In3AlGa2S3Se3 (Cm) was studied in PET-MAD-S 1.6+D3(BJ) (machine-learned potential), where its heat of formation equals -0.73 eV/atom. Sc2InAlN4 (Cmmm, orthorhombic) was studied in LDA, where its orientationally averaged effective hole mass (harmonic average) equals 0.297 m0.